{"compound": "gas-phase dissociation ZnEt(OSiMe3)⁺ → Zn(OSiMe3)⁺ (rearranged) + C2H5", "method": "ωB97M-V//ωB97X-D3(BJ)", "remark": "not checked against measurements", "D(0 K) [eV]": 0.32}